Simulation summary

Crystal; Symmetry; Case; Theory; B0 [GPa]; experiment
tetragonal PtFe3MnB4; #105; -; r2SCAN meta-GGA; 229; -
Fe2W3O12; Pc; -; r²SCAN+U; 27; -
hexagonal VSrO3; #194; -; r2SCAN meta-GGA; 156; -
monoclinic TiAlYSrO6; #4; -; r2SCAN meta-GGA; 192; -
orthorhombic BiZnNa; #62; -; r²SCAN+rVV10; 37; -
orthorhombic cobalt sesquioxide; #60; -; r2SCAN meta-GGA; 287; -
hexagonal RhYSb; #189; -; r2SCAN meta-GGA; 117; -
cubic BaB8; #229; -; r2SCAN meta-GGA; 148; -
SiO2; C2/m; no spin; r²SCAN+rVV10; 34; SiO2 (phase not stated): bulk modulus = 38 GPa (silica)
monoclinic Fe22Zn7O40; #8; -; r²SCAN+U; 179; -
MgSnSb2; I-42d; -; r²SCAN+rVV10; 42; -
trigonal Cr5Te8; #164; -; r2SCAN meta-GGA; 42; -